r2SCAN+rVV10 gives TlGdSeS in R3m, No. 160 a field gradient Vzz (Se) of 3.24 ×10²¹ V/m², a field gradient's asymmetry (Se) of 0.01, a field gradient Vzz (S) of 0.91 ×10²¹ V/m², a field gradient's asymmetry (S) of 0.02, a quadrupole coupling size (S) of 1.52 MHz and a highest NQR line (S) of 0.761 MHz.